Simulation summary

Zr substituting for Al in corundum (Al2O3) (charge +1, defect conc. 1E20 cm-3, w/o free-carrier scattering) was studied in HSE06 (partly with r2SCAN force constants) + T-matrix and Boltzmann transport (remark: the same calculation in r2SCAN missed its lab check on dopants that give free carriers), where its mean inverse phonon lifetime at 2 THz from the defect mass difference alone equals 0.52 ns⁻¹, its mean inverse phonon lifetime at 3 THz from the defect mass difference alone equals 3.9 ns⁻¹, its mean inverse phonon lifetime at 4 THz from the defect mass difference alone equals 25 ns⁻¹, its mean inverse phonon lifetime at 6 THz from the defect mass difference alone equals 200 ns⁻¹, its mean inverse phonon lifetime at 8 THz from the defect mass difference alone equals 81 ns⁻¹ and its mean inverse phonon lifetime at 12 THz from the defect mass difference alone equals 40 ns⁻¹.
Within HSE06 (partly with r2SCAN force constants) + T-matrix and Boltzmann transport, Se on Si's site in diamond cubic Si in Fd-3m (charge +2, no free-carrier scattering, 1e20 defects/cm³) (remark: the same calculation in r2SCAN missed its lab check on dopants that give free carriers; from a small supercell, whose images affect the defect strongly) is found to have a mean inverse phonon lifetime at 1 THz from the defect mass difference alone of 0.093 ns⁻¹, a mean inverse phonon lifetime at 1.5 THz from the defect mass difference alone of 0.57 ns⁻¹, a mean inverse phonon lifetime at 2 THz from the defect mass difference alone of 2.5 ns⁻¹, a mean inverse phonon lifetime at 3 THz from the defect mass difference alone of 57 ns⁻¹, a mean inverse phonon lifetime at 4 THz from the defect mass difference alone of 87 ns⁻¹ and a mean inverse phonon lifetime at 6 THz from the defect mass difference alone of 43 ns⁻¹.
Bi substituting for Zn in zincite (ZnO) (charge +1, defect conc. 1E20 cm-3, w/o free-carrier scattering) was studied in HSE06 (partly with r2SCAN force constants) + T-matrix and Boltzmann transport (remark: the same calculation in r2SCAN missed its lab check on dopants that give free carriers), where its mean inverse phonon lifetime at 1.5 THz from the defect mass difference alone equals 11 ns⁻¹, its mean inverse phonon lifetime at 2 THz from the defect mass difference alone equals 91 ns⁻¹, its mean inverse phonon lifetime at 3 THz from the defect mass difference alone equals 33 ns⁻¹ and its mean inverse phonon lifetime at 4 THz from the defect mass difference alone equals 30 ns⁻¹.
Within PBEsol (partly with r2SCAN force constants) + T-matrix and Boltzmann transport, S substituting for C in 3C-SiC (charge +2, defect conc. 1E20 cm-3, w/o free-carrier scattering) (remark: the same calculation in r2SCAN missed its lab check on dopants that give free carriers) is found to have a mean inverse phonon lifetime at 2 THz from the defect mass difference alone of 0.040 ns⁻¹, a mean inverse phonon lifetime at 3 THz from the defect mass difference alone of 0.23 ns⁻¹, a mean inverse phonon lifetime at 4 THz from the defect mass difference alone of 0.86 ns⁻¹, a mean inverse phonon lifetime at 6 THz from the defect mass difference alone of 7.5 ns⁻¹, a mean inverse phonon lifetime at 8 THz from the defect mass difference alone of 32 ns⁻¹ and a mean inverse phonon lifetime at 12 THz from the defect mass difference alone of 16 ns⁻¹.